DFT results

## Ni3PdAg (C2/c)
DFT-r2SCAN results
mean bond length at the Pd site for 12-fold coordination: 2.609 Å
mean bond length at the Ni site for 12-fold coordination: 2.631 Å

## monoclinic WNi3Pd (No. 8)
DFT-r2SCAN results
mean bond length at the Pd site for 12-fold coordination: 2.608 Å
mean bond length at the Ni site for 12-fold coordination: 2.588 Å

## monoclinic V8Ni3Pd (No. 12)
DFT-r2SCAN results
mean bond length at the Pd site for 12-fold coordination: 2.622 Å
mean bond length at the Ni site for 12-fold coordination: 2.606 Å

## orthorhombic Pd6Pt2Ag (No. 71)
DFT-r2SCAN results
mean bond length at the Pd site for 12-fold coordination: 2.781 Å

## monoclinic Nb2CoPd3 (No. 5)
DFT-PBEsol results
mean bond length at the Pd site for 12-fold coordination: 2.748 Å
mean bond length at the Co site for 12-fold coordination: 2.739 Å

## NiPd3Ag (C2/c)
DFT-r2SCAN results
mean bond length at the Pd site for 12-fold coordination: 2.747 Å
mean bond length at the Ni site for 12-fold coordination: 2.749 Å